{"compound": "monoclinic HfO2", "system": "point defect Ta_Hf, spin state with total moment 1 μB for defect charge 0 and 2 μB for defect charge -1", "method": "HISS", "remark": "such values missed their lab check", "ΔE_rel at q = 0, initial geometry q = -1 [eV]": 0.94, "Huang–Rhys factor in charge state 0, starting from the geometry of charge state -1": 17, "1D effective phonon energy ħΩ, charge 0, 0/-1 CCD [meV]": 50, "ΔE_rel at q = -1, initial geometry q = 0 [eV]": 0.88, "Huang–Rhys factor in charge state -1, starting from the geometry of charge state 0": 16, "1D effective phonon energy ħΩ, charge -1, 0/-1 CCD [meV]": 48}
{"compound": "Si", "system": "point defect Cl_Si", "method": "HSE06", "remark": "unreliable, as a larger cell changes the relaxation energy greatly", "Franck–Condon shift for hole capture at charge 0 [eV]": 0.23, "mean phonon energy of the q → q + 1 hole-capture transition with q = 0 [meV]": 28}